According to RPBE, defect-free fcc Cu (tensile test along the (771) normal at 0 K with fixed in-plane lattice parameters and no shear, slip prevented by using the smallest cell, tension taken as positive) has a normal stress at 0% elongation of 0.0 GPa, a normal stress at 3% elongation of 4.7 GPa, a normal stress at 6% elongation of 8.5 GPa, a normal stress at 9% elongation of 11.4 GPa, a normal stress at 12% elongation of 13.2 GPa and a normal stress at 15% elongation of 14.4 GPa.